Calculated properties

thermal ALD of TiSi2 on Si/Ti-terminated C54-TiSi2(131) (axes a < b < c) from Ti(CH3CH(CH3)O)4, then SiH4, then H2, doses: 10 Pa for 2 s then 100 Pa for 10 s then 100 Pa for 10 s, with 5 s purges by a mean-field microkinetic model on r2SCAN+rVV10//rev-vdW-DF2 (worse than guessing on published processes) (remark: this model missed its lab check; growth from the precursor alone may be false; the model has no sink for the precursor's carbon, so any that stays limits growth; saturation is unsure, as dense layers rebuild the surface; no growth of TiSi2, with solid SiO2 favoured; that may be false, as this functional puts deposition too far uphill) -> net Si loading per cycle at T = 400 °C 0.00 atoms/nm², net Ti loading per cycle at T = 400 °C 0.00 atoms/nm²